First-principles data

r2SCAN+rVV10 predicts that rhombohedral Ca2SrP2O8 in R-3m (+3.6% strain along [0001], no Poisson relaxation) has a strain energy of 9.500 meV atom⁻¹ and a longitudinal stress in uniaxial tension (+) or compression (−) of 7.212 GPa.
PBE+D3(BJ) predicts that hexagonal WS2 in P63/mmc ((0001) in-plane biaxial strain of -3%) has a strain energy of 32.07 meV atom⁻¹ and a direction-averaged in-plane stress σip (positive for tension) of -10.22 GPa.
MACE-MPA-0 (machine-learned potential) predicts that orthorhombic PtPd2Ni3Si3 in Amm2 (+2.25% shear deformation between [010] and [001]) has a strain energy of 1.263 meV atom⁻¹ and a shearing stress of 1.408 GPa.
PBE gives wurtzite ZnS in P63mc (+2% biaxial strain in the (0001) plane, other dimensions held) a strain energy of 6.919 meV atom⁻¹ and a direction-averaged in-plane stress σip (positive for tension) of 3.103 GPa.
PBEsol predicts that rhombohedral ScAlO3 in R3c (under biaxial strain of +3% in the (0001) plane, other dimensions fixed) has a strain energy of 27.75 meV atom⁻¹ and a direction-averaged in-plane stress σip (positive for tension) of 14.72 GPa.
PET-OMAD-S (machine-learned potential) gives In2Al5 in C2/m (+1% biaxial strain in the (100) plane, other dimensions held) a strain energy of 1.301 meV atom⁻¹ and a direction-averaged in-plane stress σip (positive for tension) of 1.065 GPa.
SevenNet-l3i5 (machine-learned potential) predicts that tetragonal HfZrO4 in I41/a (+1.5% uniaxial strain parallel to [001]) has a strain energy of 1.814 meV atom⁻¹ and a longitudinal stress in uniaxial tension (+) or compression (−) of 3.274 GPa.
PET-OMat-S (machine-learned potential) gives hexagonal CdS in P63/mmc ((11-20) in-plane biaxial strain of +3%) a strain energy of 11.21 meV atom⁻¹ and a direction-averaged in-plane stress σip (positive for tension) of 2.728 GPa.
PET-MAD-S 1.6 (machine-learned potential) gives tetragonal GeSiO4 in I-4 ((001) in-plane biaxial strain of +0.75%) a strain energy of 0.189 meV atom⁻¹ and a direction-averaged in-plane stress σip (positive for tension) of 0.268 GPa.
r²SCAN gives CeYCo6B4 in P6/mmm (+3% biaxial strain in the (0001) plane) (remark: doubtful) a strain energy of 20.26 meV atom⁻¹.
PET-MAD-S 1.6 (machine-learned potential) gives Pt2Mo-type MoNi2 in Immm (+2% biaxial strain in the (001) plane) a strain energy of 12.39 meV atom⁻¹ and a direction-averaged in-plane stress σip (positive for tension) of 7.963 GPa.
PET-OMat-S (machine-learned potential) predicts that orthorhombic InAl2N3 in Cmc21 ((001) in-plane biaxial strain of -2%) has a strain energy of 12.06 meV atom⁻¹ and a direction-averaged in-plane stress σip (positive for tension) of -8.159 GPa.
SevenNet-l3i5 (machine-learned potential) predicts that Pt4GeSi3 in Pmn21 (+3.6% biaxial strain in the (010) plane) has a strain energy of 13.59 meV atom⁻¹ and a direction-averaged in-plane stress σip (positive for tension) of 3.624 GPa.
PET-OMAD-S (machine-learned potential) predicts that monoclinic Zn2BiNbN4 in Pm ((010) in-plane biaxial strain of -1.5%) has a strain energy of 4.249 meV atom⁻¹ and a direction-averaged in-plane stress σip (positive for tension) of -3.508 GPa.
PBE gives tetragonal Pb5SSe4 in I4/mmm (under biaxial strain of -2.25% in the (110) plane, other dimensions fixed) a strain energy of 13.52 meV atom⁻¹ and a direction-averaged in-plane stress σip (positive for tension) of -3.456 GPa.
MACE-MPA-0 (machine-learned potential) predicts that Cu6PtGa in P4/mmm (-3% biaxial strain in the (110) plane, other dimensions held) has a strain energy of 25.09 meV atom⁻¹ and a direction-averaged in-plane stress σip (positive for tension) of -11.52 GPa.